Na3LiCe2S6 (C2/m) by r2SCAN shifted to the HSE06 gap => RI (long-wavelength limit) 2.36, high-frequency dielectric constant 5.55, refractive index at 589 nm 2.64, long-wavelength Δn 0.189, refractive-index anisotropy at 589 nm 0.313, optical absorption edge at 1 μm⁻¹ (direct transitions only) 2.57 eV